Q: What does HSE06 give for As1 Cs2 Tl1 (No. 38)?
A: The volume is 44.9 Å³ per atom.

Q: What does PET-MAD-S 1.6 (machine-learned potential) give for Pd6AuSn (P-6m2)?
A: The formation energy is -0.27 eV/atom.